Calculated properties

Calculations on Sr2NbO3N (space group Imm2) with r2SCAN+rVV10 yield a volume of 14.8 Å³ per atom.
Calculations on TlSCN (thallium thiocyanate) (space group Pbcm) with r2SCAN+rVV10 yield a volume of 20.8 Å³ per atom.